Calculated properties

We ran r²SCAN+rVV10 on ordered Sn₀.₅Ge₀.₅S [P6₃mc] and found that its mass density is 4.49 g cm⁻³, its E_hull (compound itself excluded from the hull) is 82 meV/atom and its cohesive energy E_c is 3.75 eV per atom.
When K4Au3F13 [C2/m] is calculated with r²SCAN, the mass density is 4.42 g cm⁻³ and the cohesive energy E_c is 3.27 eV per atom.